First-principles data

1. copper (001) on calcium molybdate (001) (scheelite type): r2SCAN+rVV10 with HSE06 band edges Schottky barrier height for electrons 0.551 eV
2. Fm-3m Au(100) on Pnma SrH2(011), fit 3: r2SCAN+rVV10 with HSE06 band edges (remark: this method failed a lab check: a barrier's change between two metals on one substrate) Schottky barrier height for electrons 1.59 eV, Schottky barrier height for holes 2.62 eV
3. t-HfO2 (100) covered by monoclinic niobium triselenide (10-1): r2SCAN+rVV10 with HSE06 band edges (remark: this method failed a lab check: a barrier's change between two metals on one substrate) Schottky barrier height for electrons 3.64 eV, Schottky barrier height for holes 2.67 eV
4. cubic magnesium selenide (100) covered by hexagonal tungsten mononitride (10-10): r2SCAN+rVV10 with HSE06 band edges (remark: this method failed a lab check: a barrier's change between two metals on one substrate) Schottky barrier height for electrons 2.07 eV, Schottky barrier height for holes 0.464 eV
5. MoSi2 on GaSb(110): r2SCAN with HSE06 band edges (remark: this method failed a lab check: a barrier's change between two contacts on one III–V crystal; this method failed a lab check: a barrier's change between two nitrides or other such compounds on Si or Ge) Schottky barrier height for electrons 0.285 eV, Schottky barrier height for holes 0.252 eV
6. trigonal CaZn2P2 (0001) covered by orthorhombic ruthenium diboride (100): r2SCAN+rVV10 with HSE06 band edges (remark: this method failed a lab check: a barrier's change between two metals on one substrate) Schottky barrier height for electrons 0.543 eV, Schottky barrier height for holes 0.953 eV
7. Pm-3m LaB6(111) on I4/m Ba2CaWO6(101): r2SCAN+rVV10 with HSE06 band edges (remark: this method failed a lab check: a barrier's change between two metals on one substrate) Schottky barrier height for electrons 0.548 eV, Schottky barrier height for holes 3.70 eV
8. AlGaAs2 (110)/calcium interface: r2SCAN with HSE06 band edges (remark: this method failed a lab check: a barrier's change between two contacts on one III–V crystal; this method failed a lab check: a barrier's change between two nitrides or other such compounds on Si or Ge) Schottky barrier height for electrons 0.455 eV, Schottky barrier height for holes 1.28 eV
9. α-In2Se3 monolayer (tetrahedral indium down) contacted by arsenic (0001): r2SCAN+rVV10 with HSE06 band edges (remark: this method failed a lab check: a barrier's change between two contacts, against spectra) Schottky barrier height for electrons 0.716 eV, Schottky barrier height for holes 0.821 eV
10. monoclinic tantalum pentoxide (100) covered by body-centered cubic niobium (110): r2SCAN+rVV10 with HSE06 band edges (remark: this method failed a lab check: a barrier's change between two metals on one substrate) Schottky barrier height for electrons 0.829 eV, Schottky barrier height for holes 3.86 eV
11. molybdenum (110) on indium oxide (110) (bixbyite structure): r2SCAN+rVV10 with HSE06 band edges Schottky barrier height for electrons -0.493 eV
12. Cmcm ZrSi2(010) on P43212 SiO2(101), fit 2: r2SCAN+rVV10 with HSE06 band edges (remark: this method failed a lab check: a barrier's change between two metals on one substrate) Schottky barrier height for electrons 2.79 eV, Schottky barrier height for holes 4.80 eV